Computed values

formula; symmetry; theory; result
Fe1 In2 O6 Ti1; #1; HSE06 hybrid DFT; maximum magnitude of the atomic-sphere moment μ(Fe) 3.39 Bohr magnetons
Lu5 O12 Re2; #12; HSE06 hybrid DFT; maximum magnitude of the atomic-sphere moment μ(Re) 0.24 Bohr magnetons